Simulation summary

DFT-r2SCAN gives intermetallic HfIrPtCu (Pmmm) a modulus of the copper nuclear quadrupole coupling e²Qq/h of 13.8 MHz and a frequency of the uppermost Cu NQR line of 6.99 MHz. DFT-r2SCAN gives ζ-N3Ti4 a worst-axis resistivity scaling figure of merit ρ_0 × λ of 15.2 ×10⁻¹⁶ Ω m². DFT-r2SCAN gives cadmium hydroxyfluoride (Cd(OH)F) (P2_12_12_1) an electric field gradient V_zz at H of 3.59 ×10²¹ V/m², a quadrupole asymmetry parameter for hydrogen of 0.02, a modulus of the hydrogen nuclear quadrupole coupling e²Qq/h of 0.248 MHz, a frequency of the uppermost H NQR line of 0.188 MHz, an electric field gradient V_zz at F of -3.10 ×10²¹ V/m² and a quadrupole asymmetry parameter for fluorine of 0.94. DFT-r2SCAN gives SrPt3ZnB (strontium platinum zinc boride) (P6/mmm) a DOS at the Fermi level of 0.28 per eV per atom. r2SCAN + spin-orbit coupling gives Ba2PbF8 (Cm) a valence-band spin splitting of 0.00 meV and a conduction-band spin splitting of 0.00 meV. DFT-r2SCAN gives Ag3In3SnS8 (silver indium tin sulfide) (R-3m) a distance between the nearest tin and sulfur atoms of 2.58 Å, a distance between the nearest indium and sulfur atoms of 2.62 Å and a distance between the nearest silver and sulfur atoms of 2.75 Å. DFT-r2SCAN gives LiAcPt2Ge2 (lithium actinium platinum germanide) (P-3m1) an E_form of -0.92 eV/atom. DFT-r2SCAN gives intermetallic MgAu5Zn (P4/mmm) an E_form of -0.25 eV/atom. r2SCAN+rVV10 shifted to the HSE06 gap predicts that SrAgSb (strontium silver antimonide) (P6_3/mmc) has a RI at 589 nm (polarization ⊥ c) of 4.54 and a refractive index for 589 nm light polarised parallel to the c-axis of 4.31. DFT-r2SCAN gives CeOs4As12 (Im-3) a G of 97.9 GPa, an E of 240 GPa, a Poisson's coefficient ν of 0.22, a ρ of 9.54 g cm⁻³, a bulk modulus (K) of 145 GPa and a universal anisotropy index (5G_V/G_R + K_V/K_R − 6) of 0.06. DFT-r2SCAN gives intermetallic Y5CuIn4 (P4/mmm) (remark: metallic, and in good metals electrons carry most of the heat) a ratio of bulk modulus to shear modulus of 2.08, a v_l of 4.08 km/s, a shear-wave speed c_s of 2.21 km/s, a mean sound speed of 2.46 km/s, a θ_D of 250 K and a κ_ph,min of 0.55 W/mK. r2SCAN+U+rVV10 predicts that C10H20MnO12 (P-1) has a Weiss temperature of -0.065 K.